Computed values

wurtzite AlN, O–Zr complex (O_N–Zr_Al), charge +1, spin 1/2, about Cs symmetry, nucleus: Al with 4 N at 1.87 to 1.90 Å, 3.3 Å from the atom with the most spin
functional: r2SCAN on HSE06 geometries
remark: the isotropic part lacks core polarization
²⁷Al isotropic hyperfine coupling constant: 21.0 MHz
²⁷Al dipolar hyperfine coupling b (A∥ = a_iso + 2b): 1.57 MHz